We ran r²SCAN+rVV10 on ordered MgSe0.75S0.25 (R3m) and found that its mean Mg on-site force constant is 104 N/m, its mean Se on-site force constant is 116 N/m and its mean S on-site force constant is 113 N/m.
We ran r2SCAN on Ba2Ag2TeSeF2 (P4mm) and found that its mean Ag on-site force constant is 31 N/m, its mean Ba on-site force constant is 85 N/m, its mean Te on-site force constant is 85 N/m, its mean Se on-site force constant is 69 N/m and its mean F on-site force constant is 54 N/m.
When LaMn4Al8 (I4/mmm) is calculated with r2SCAN, the mean La on-site force constant is 135 N/m, the mean Mn on-site force constant is 146 N/m and the mean Al on-site force constant is 108 N/m.
When La5O2NS4 (C2/m) is calculated with r2SCAN, the mean La on-site force constant is 157 N/m, the mean O on-site force constant is 117 N/m, the mean N on-site force constant is 133 N/m and the mean S on-site force constant is 89 N/m.
We ran r2SCAN on monazite-type BiPO4 (P21/c) and found that its mean Bi on-site force constant is 149 N/m, its mean P on-site force constant is 954 N/m and its mean O on-site force constant is 311 N/m.
When ordered AlSb0.5As0.5 (P-4m2) is calculated with r²SCAN+rVV10, the mean Al on-site force constant is 145 N/m, the mean Sb on-site force constant is 165 N/m and the mean As on-site force constant is 155 N/m.
We ran r2SCAN on Sr3Ag2Fe2O5Se2 (I4/mmm) and found that its mean Ag on-site force constant is 60 N/m, its mean Sr on-site force constant is 98 N/m, its mean Fe on-site force constant is 231 N/m, its mean O on-site force constant is 142 N/m and its mean Se on-site force constant is 88 N/m.
When Sc3Cu4Si4 (Immm) is calculated with r2SCAN, the mean Sc on-site force constant is 129 N/m, the mean Cu on-site force constant is 115 N/m and the mean Si on-site force constant is 167 N/m.
We ran r²SCAN+U on LaMo3(BO3)4 (R32) and found that its mean La on-site force constant is 169 N/m, its mean Mo on-site force constant is 374 N/m, its mean B on-site force constant is 615 N/m and its mean O on-site force constant is 336 N/m.
When Cu3CrS4 (P-43m) is calculated with r2SCAN, the mean Cu on-site force constant is 88 N/m, the mean Cr on-site force constant is 307 N/m and the mean S on-site force constant is 160 N/m.
We ran r2SCAN on LiCaAlF6 (LiCAF) and found that its mean Li on-site force constant is 63 N/m, its mean Ca on-site force constant is 146 N/m, its mean Al on-site force constant is 406 N/m and its mean F on-site force constant is 137 N/m.
When Nb3Al2N (P4132) is calculated with r2SCAN, the mean Nb on-site force constant is 230 N/m, the mean Al on-site force constant is 153 N/m and the mean N on-site force constant is 225 N/m.
When Ca3Si2P4 (P21/c) is calculated with r2SCAN, the mean Ca on-site force constant is 77 N/m, the mean Si on-site force constant is 225 N/m and the mean P on-site force constant is 142 N/m.
When Mn2Pd3O8 (C2/m) is calculated with r²SCAN+U, the mean Mn on-site force constant is 131 N/m, the mean Pd on-site force constant is 592 N/m and the mean O on-site force constant is 214 N/m.
When CdIn4Br6 (P4/mnc) is calculated with r²SCAN+rVV10, the mean Cd on-site force constant is 74 N/m, the mean In on-site force constant is 22 N/m and the mean Br on-site force constant is 38 N/m.
We ran r2SCAN on Y10RhAl3 (P63/mmc) and found that its mean Y on-site force constant is 80 N/m, its mean Rh on-site force constant is 86 N/m and its mean Al on-site force constant is 58 N/m.